Simulation summary

Formula	Symmetry	Case	Method	Theoretical band gap [eV]
HfNb2Se6	C2/m	sheet, 2 layers	rVV10	0.00